Computed values

crystal  symmetry  case  theory  calculated smallest valence-to-conduction band gap at the same k-point [eV]  lab value
Sc2InAlN4  P2/m, #10  +2.4% uniaxial strain along [100]  WC  1.505  -
zinc-blende GaN  F-43m  +2% biaxial strain in the (110) plane  DFT (PBEsol)  1.390  unstrained GaN (zincblende, F-43m): band gap = 3.3 eV (0 K, direct)
Zn2Sc3InO8  R-3m, #166  -  DFT (PBEsol)  2.953  -
Ga2AlSb3  Cmc21, #36  -  HISS  1.243  -